Simulation summary

Calculations on the etch step F(g) → F (on the site's own Ge), with none of the surface's bonds parted (the first reaction of F• near the Ge-Ge back bond of (*Ge)3GeCl) on Cl-covered Ge(111) with one adatom bound to each topmost Ge (1.25 nm² cell) with r2SCAN+rVV10 (remark: a state is metallic, and so sensitive to the k-mesh) yield a change in the cell's outward dipole (with the products adsorbed, from the surface before the step) of -0.07 e Å.
Calculations on the etch step (*N)2(*NH)SiCl + HCl(g) → (*N)(*NH)SiCl2 + *NH (HCl breaking the Si-N back bond (to *N)) on Cl/NH-terminated β-Si3N4(0001) (6.0 Cl/nm², 6.0 NH/nm²) (1.50 nm² cell) with r2SCAN+rVV10 (remark: the product is barely a minimum) yield a change in the cell's outward dipole (with the products adsorbed, from the surface before the step) of -0.15 e Å.
With r2SCAN+rVV10, we obtain for the reaction O-BCl2* + N2H4 → O-BCl(NHNH2)* + HCl (co-reactant's ligand exchange; following O-H* + BCl3 → O-BCl2* + HCl; the grafted B is bonded to one O of the surface) on OH-terminated α-cristobalite SiO2(101) with 4.9 OH nm⁻² as single silanols (1.63 nm² cell) (remark: the saddle covers only part of the step) a change in the cell's outward dipole (at the transition state, from the surface before the step) of 0.24 e Å.
Calculations on the etch step (*Si)Si(OH)3 + HF(g) → *SiH + SiF(OH)3(g) (HF breaking the last Si-Si back bond; once the site has reacted with 2 H2O) on H-covered Si(110) with one adatom bound to each topmost Si (1.25 nm² cell) with r2SCAN+rVV10 (remark: may include the relief of strain in an etched pit) yield a change in the cell's outward dipole (after the step, with any gaseous product gone, from the surface before the step) of -0.08 e Å.
With r2SCAN+rVV10, we obtain for the reaction AsH3(g) → AsH2* + H* (dissociative adsorption; AsH2 goes to the Al atom and H to the N atom) at two top atoms that face each other across a trough (bare Al and bare N) on clean AlN(10-10) (1.23 nm² cell) a change in the cell's outward dipole (at the transition state, from the surface before the step) of 0.30 e Å and a change in the cell's outward dipole (with the products adsorbed, from the surface before the step) of -0.25 e Å.
Calculations on the etch step Cl2(g) → Cl (on 1 O) + Cl (on 1 Zn) (Cl2 breaking its Cl-Cl bond) on bare amorphous InGaZnO4 (1.16 nm² cell) with r2SCAN+rVV10 (remark: one patch of a glass that a learned potential made; the molecule's bond ends only stretched, and its full parting wasn't followed) yield a change in the cell's outward dipole (with the products adsorbed, from the surface before the step) of -0.07 e Å.
With r2SCAN+rVV10, we obtain for the etch step *Zr + *OH + HF(g) + H2O(g) → *Zr-F + H2O(g) + H2O(g) (HF turning OH into H2O, with H2O as the proton's relay) on hydroxylated m-ZrO2(-111) (2.3 terminal OH, 2.3 bridging OH, 2.3 H2O per nm²) (1.33 nm² cell) a change in the cell's outward dipole (after the step, with any gaseous product gone, from the surface before the step) of -0.01 e Å.
With r2SCAN+rVV10, we obtain for a neutral S atom on Si's site in strained H:Si(001)-2×1 (ε∥ = −3.0%) (2.22 nm² cell) (remark: a carrier lies partly on the slab's underside; a state is metallic, and so sensitive to the k-mesh) a change in the cell's outward dipole (with S in the top atomic layer, without that site's H, from the slab with S in the ninth atomic layer) of 0.52 e Å.
Calculations on the etch step CF3I(g) → I and CF3, at the surface (CF3I breaking its C-I bond) on defective monolayer MoS2 (one top-layer V_S per 16 top S sites) (1.40 nm² cell) with r2SCAN+rVV10 yield a change in the cell's outward dipole (with the products adsorbed, from the surface before the step) of -0.25 e Å.
Calculations on the reaction AsH2C(CH3)3(g) → AsHC(CH3)3* + H* (dissociative adsorption; AsHC(CH3)3 goes to the Ga atom and H to the P atom) at two bonded surface atoms (bare Ga and bare P) on pristine (110) facet of GaP (1.25 nm² cell) with r2SCAN+rVV10 yield a change in the cell's outward dipole (at the transition state, from the surface before the step) of 0.46 e Å and a change in the cell's outward dipole (with the products adsorbed, from the surface before the step) of 0.18 e Å.
Calculations on the etch step CF3I(g) → CF3 (on 1 O) + I (on 1 Al), with the surface's O-Al and O-Al formed (CF3I breaking its C-I bond) on bare α-Al2O3(0001) (1.37 nm² cell) with r2SCAN+rVV10 (remark: the saddle may be that of another motion) yield a change in the cell's outward dipole (at the transition state, from the surface before the step) of 0.07 e Å.
With r2SCAN+rVV10, we obtain for the etch step ClF3(g) → ClF (near the surface, with no covalent bond to it) + F (on 1 Ge) + F (on 1 Si) (ClF3 breaking its Cl-F bond) on bare (100) surface of Si0.5Ge0.5, p(2×2) reconstructed with tilted dimers (1.22 nm² cell) (remark: a lower product lies off this path; one random arrangement of the alloy) a change in the cell's outward dipole (with the products adsorbed, from the surface before the step) of -0.46 e Å.